Calculated properties

HSE06 at r2SCAN's lattice gives the C_O-W_Hf associate in monoclinic HfO2 (P21/c) (charge 0, at a 3-fold site of O, C1 symmetry) a d(C–W) at the defect of 1.759 Å.